Computed values

PtCoO2 [R-3m], at 5 GPa | vdW-DF3-opt2 | average volume per atom: 10 Å³ per atom